DFT results

Compound & Case & Method & Remark & Result \\
\hline
single gas-phase pair of neutral Cl and Cu atoms & lowest electronic state found, positive if the Cu end is positive & scalar-relativistic r²SCAN & - & dipole moment (0.2 Å apart) 0.70 D; dipole moment (0.25 Å apart) 0.38 D; dipole moment (0.3 Å apart) -3.99 D; dipole moment (0.35 Å apart) -4.08 D; dipole moment (0.4 Å apart) -4.10 D; dipole moment (0.45 Å apart) -3.98 D \\
single-layer In2Se3 (α-In2Se3 prototype) & at -1% biaxial strain, in a form with sixfold metals and the middle anion centred (AbCaB), on the polar form's lattice & r2SCAN meta-GGA & not checked against measurements & energy relative to the polar form 111.47 meV per 5-atom cell \\
single F atom adsorbed on Pd(111) & - & DFT (PBEsol) & not checked against measurements & adsorption energy from the free atom (negative if bound) -3.548 eV \\
the reaction BH3* + F* → BH2* + HF* on Rh(111) & - & optB88-vdW//rev-vdW-DF2 & not checked against measurements & reaction energy (each species adsorbed separately) 0.07 eV \\
amorphous mixed oxide of indium, gallium and zinc in the atomic proportions 1:1:2 & O atom (bonded to 1 Ga and 2 Zn at 1.80 to 1.95 Å), defect-free, quenched sample 2 & LAK on r²SCAN geometries & such values missed their lab check; a learned potential made the glass & quadrupole coupling C_Q of ¹⁷O 3.95 MHz \\
clean (100)-oriented TiN surface & reaction [C2H3O2]* + Ru(chd)(CO)3 → [C2H3O2]Ru(chd)(CO)2* + CO (Ru(chd)(CO)3 = tricarbonyl(1,3-cyclohexadiene)ruthenium) at a full inhibitor layer of acetic acid (bound by AcOH → C2H3O2* + ½ H2; 5.6 per nm²), less one molecule per cell,, 1.78 nm² cell, gas at 10 Pa & transition-state theory on optB88-vdW//r²SCAN+rVV10 & not checked against measurements; from a constrained structure, not a true saddle; its electronic state is in doubt; the final products' energy is unknown; with estimated vibrations & log10 of the net rate per site in s⁻¹, ignoring competing reactions (150 °C) -27.7; log10 of the net rate per site in s⁻¹, ignoring competing reactions (250 °C) -21.9; log10 of the net rate per site in s⁻¹, ignoring competing reactions (350 °C) -18.8 \\
Si(100)-(2×1), with one H on each dimer atom & ordered monolayer of the alkyne C8H6 (Si-H* + R-C≡CH → Si-CH=CHR*, R = phenyl), 3.38 molecules per nm², 2 per cell & rev-vdW-DF2 & this kind of calculation missed its lab check; such changes were mostly too negative & change in work function on coating (the step in the vacuum level, with no band bending) -0.88 eV \\
Cl on O's site in amorphous InGaZnO4 of low density (4.75 g/cm³) & at an O site originally bonded to Zn at 1.95 Å, Zn at 2.00 Å, Zn at 2.05 Å, In at 2.06 Å & r2SCAN meta-GGA & a learned potential made the glass; not checked against measurements; one site in one model; includes a lasting rearrangement of the glass & reaction energy of filling the O vacancy (negative if favourable) (from ½Cl2, charge 0 when empty and +1 when filled, Fermi level at the conduction band minimum) -2.22 eV; reaction energy of filling the O vacancy (negative if favourable) (from ½Cl2, charge +2 when empty and +1 when filled, Fermi level at the conduction band minimum) -2.19 eV \\
bare W(110) versus amorphous Si3N4 with 4.3 NH2 and 4.3 NH per nm² & initial uptake of Mo(CO)6 after the inhibitor benzotriazole (100 Pa; a layer with a one-molecule gap in each cell wherever it stays), precursor at 10 Pa & transition-state theory on rev-vdW-DF2//r²SCAN+rVV10 (no better than guessing on published processes) & this method missed its lab check on sticking probabilities; first steps on ideal surfaces, not a film's selectivity; one patch of a glass that a learned potential made; the slab has a lower form; this approach missed its lab check on selectivity; uptake on Si3N4 may be too high; uptake on W(110) may be too high & log10 of the uptake rate on W(110) over that on Si3N4 (150 °C) 15.0; log10 of the uptake rate on W(110) over that on Si3N4 (250 °C) 12.9; log10 of the uptake rate on W(110) over that on Si3N4 (350 °C) 11.4 \\
single gas-phase pair of neutral Co and Sn atoms & lowest electronic state found, the interaction energy over the bare nuclei's repulsion & scalar-relativistic r²SCAN & not checked against measurements & screening function (0.3 Å apart) 0.131; screening function (0.35 Å apart) 0.103; screening function (0.4 Å apart) 0.0820; screening function (0.45 Å apart) 0.0666; screening function (0.5 Å apart) 0.0534; screening function (0.6 Å apart) 0.0339 \\
a-SiO2, surface OH number density = 4.1 per nm² & etch step (*O)3SiF + HF(g) + NH3(g) → (*O)2SiF2 + *OH + NH3(g) (HF breaking the Si-O back bond, with NH3 as the proton's relay), at a site where one Si atom starts bonded to F at 1.59, O at 1.60, O at 1.63, O at 1.63 Å, 1.45 nm² cell & r²SCAN+rVV10 & one patch of a glass that a learned potential made; one site of one small amorphous model; the reference surface relaxed to a lower form; the surface is metastable, as it has a lower form & length of the new Si-F bond in the product 1.58 Å; length of the new O-H bond in the product 0.96 Å \\
4H-SiC & Nb_{Si} center, 4H polytype, charge +1, on the Si site with 4 C at 1.88 to 1.89 Å, atom: Si with 4 C at 1.87 to 1.90 Å, 3.1 Å from the defect & r²SCAN ΔSCF & such values missed their lab check; the frozen core may make Si's shifts 10 to 20% too large & core-level Si 2p binding-energy shift (relative to the same site in the perfect crystal) 0.47 eV; core-level Si 2p binding-energy shift (relative to the mean over Si's sites in the perfect crystal) 0.48 eV; initial-state part of the Si 2p shift (relative to the same site in the perfect crystal) 0.50 eV; final-state (screening) part of the Si 2p shift (relative to the same site in the perfect crystal) -0.03 eV \\